Computed values

Formula  Symmetry  System  Functional  Remark  Result
Al$_{4}$B$_{2}$N$_{2}$As$_{3}$P  P1  -  PBEsol  -  volume per atom 14.8 Å3/atom
ZrTl2Ga  Fmmm  -  r2SCAN  -  N(E) within ~0.4 eV of E$_{F}$ 0.345 states/eV per atom; modulus of rigidity (Hill average) 41.83 GPa; polycrystalline Young's modulus (Hill) 106.9 GPa; Voigt-Reuss-Hill Poisson ratio ν$_{VRH}$ 0.278; polycrystalline longitudinal elastic wave velocity v$_{l}$ 3.551 km s⁻¹; speed of sound (shear waves, polycrystal) 1.968 km s⁻¹
monoclinic AlGaIn₂S₆  #15  (010)-oriented surface, film 7.8 angstroms in thickness  HSE06  -  theoretical lowest direct bandgap 1.972 eV
Cu$_{2}$Ca$_{3}$O$_{5}$  Immm  -  AM05  -  N(E) within ~0.4 eV of E$_{F}$ 0.191 states/eV per atom
Zn$_{4}$CdS$_{2}$Te$_{3}$  R3m  (11-20) slab, film 8.3 angstroms in thickness  HSE06  -  E$_{vac}$ − E$_{CBM}$ 3.44 eV
TlNa$_{2}$PO$_{4}$  I-42m  -  PBEsol  without LO-TO splitting  ω$_{max}$(Γ) 955 cm-1
Ga$_{4}$Au$_{3}$ZnMg$_{2}$Sr$_{2}$  Cm  -  MACE-MPA-0 (machine-learned potential)  -  volume per atom 21.7 Å3/atom
Fr2NaAsBr6  Fm-3m  -  r2SCAN  -  cell length a 11.18 Å
Ag$_{5}$Pd$_{4}$  I4/mmm  -  MACE-MPA-0 (machine-learned potential)  -  formation enthalpy -0.05 eV per atom
Al$_{3}$IrNb$_{2}$  P6$_{3}$/mmc  (10-10) slab, film 8.9 angstroms in thickness  HSE06  -  workfunction 3.92 eV
Fe$_{5}$V$_{4}$Nb  P4/mmm  (110) slab, film 4.0 angstroms in thickness  MS1  doubtful  N(E) within ~0.2 eV of E$_{F}$ 0.877 states/eV per atom; spin polarization P close to the Fermi level -22.53 %; largest on-site spin moment 2.001 μB
OsNiBa$_{2}$O$_{6}$  Fm-3m  S$_{\mathrm{O}}$, substituted fraction x = 1/24  TM  -  N(E) within ~0.4 eV of E$_{F}$ 0.373 states/eV per atom; spin polarization P close to the Fermi level 66.78 %; cell spin magnetic moment 15.99 μB; largest on-site spin moment 1.690 μB
Sc4SnC2Se  P-6m2  (11-20) surface, 5.1 Å film  PBEsol  -  E$_{vac}$ − E$_{CBM}$ 3.47 eV
triclinic TaBiO$_{4}$  -  Ge$_{\mathrm{Ta}}$ (site 1 of 2), substituted fraction x = 1/4  r2SCAN  -  cell spin magnetic moment 1 μB; largest on-site spin moment 0.258 μB
Sn5Ge2Si5  P1  Pb substituting for Sn (site 1 of 5), 1 in 10  HSE06  -  theoretical energy gap between occupied and unoccupied states 0.000 eV
PtTiTe$_{4}$  P-3m1  -  BEEF-vdW  -  N(E) within ~0.4 eV of E$_{F}$ 0.549 states/eV per atom
Au$_{2}$YMg  P6$_{3}$/mmc  Cd$_{\mathrm{Mg}}$, substituted fraction x = 1/8  mBEEF  -  N(E) within ~0.4 eV of E$_{F}$ 0.497 states/eV per atom
WRuB4  P-6m2  (11-20) surface, 4.4 Å film  r2SCAN  -  E$_{surf}$ 3.28 J/m^2
WNb$_{2}$Se$_{2}$Te$_{4}$  P3m1  -  HSE03  -  N(E) within ~0.4 eV of E$_{F}$ 0.523 states/eV per atom
Cd$_{2}$Pb$_{4}$Se$_{5}$Te  P-3m1  -  LAK  doubtful: it includes the strain energy of another functional's geometry  formation enthalpy -0.61 eV per atom
ZrLaSbO$_{6}$  P312  (11-20) slab, film 8.1 angstroms in thickness  MACE-MPA-0 (machine-learned potential)  -  E$_{surf}$ 1.07 J/m^2
AlAgZr  P6$_{3}$/mmc  -  HSE06  -  theoretical band gap 0.00 eV
Ni$_{2}$Co$_{7}$Ir  C2/m  (100) slab, film 12.5 angstroms in thickness  PBEsol  -  E$_{surf}$ 2.90 J/m^2
Ti$_{3}$CN$_{2}$  P2$_{1}$/m  Si$_{\mathrm{C}}$, substituted fraction x = 1/4  PBEsol  -  N(E) within ~0.4 eV of E$_{F}$ 0.377 states/eV per atom
Al$_{5}$Ag  P-3m1  -  r2SCAN  -  cell length a 2.875 Å; unit-cell parameter c 13.54 Å
B$_{6}$N$_{3}$P$_{2}$As  P3m1  -  PBEsol  -  N(E) within ~0.4 eV of E$_{F}$ 0.053 states/eV per atom
Nb$_{5}$Se$_{4}$  I4/m  Ga$_{\mathrm{Nb}}$ (7-fold site), substituted fraction x = 1/15  r2SCAN  -  N(E) within ~0.4 eV of E$_{F}$ 0.491 states/eV per atom
In4Ga3AlSb8  Cm  neutral In-on-Ga antisite (site 3 of 3), 32-atom cell, from the pure elements  r2SCAN  -  energy of formation -0.08 eV
Au$_{2}$Cs$_{3}$I  P4/mmm  Zn$_{\mathrm{Au}}$, 12.5% Zn-doped  r2SCAN  doubtful  cell spin magnetic moment 0.399 μB; largest on-site spin moment 0.022 μB
Bi$_{2}$In$_{2}$Ba$_{2}$P  C2/m  -  PBEsol  -  minimum optical phonon frequency ω$_{min}$ at the Γ point (imaginary modes negative) 35.09 cm-1
Nb$_{2}$Ta$_{6}$CN$_{3}$  P2/m  neutral Ta$_{\mathrm{Nb}}$, 24-atom supercell  PBEsol  -  N(E) within ~0.4 eV of E$_{F}$ 0.383 states/eV per atom
In$_{2}$ZnTi  P4/mmm  -  HSE06  -  elastic stiffness coefficient c$_{33}$ 166.8 GPa; elastic stiffness coefficient c$_{44}$ 48.70 GPa; Voigt-Reuss-Hill Poisson ratio ν$_{VRH}$ 0.260